Fe2Si (space group P-3m1) was studied in PET-OMat-S (machine-learned potential), where its volume equals 11 Å³/atom.